NbTiSi4 (space group C2/m), +0.75% biaxial strain in the (001) plane
functional: PET-OMat-S (machine-learned potential)
volume: 14.9 Å³ per atom

KIr4O8 (space group I4/m), +2% uniaxial strain along [001], other dimensions held
functional: GGA-PBE
remark: doubtful
energy relative to the unstrained cell: 5.821 meV/atom

rhombohedral Sc2O3 (space group R-3c)
functional: SevenNet-l3i5 (machine-learned potential)
formation energy: -3.52 eV per atom
experiment: Sc2O3 (cubic, Ia-3): formation enthalpy -1909 kJ/mol

InBNP (space group P3m1)
functional: GGA-PBEsol
remark: without LO-TO splitting
highest zone-center phonon frequency: 928 cm⁻¹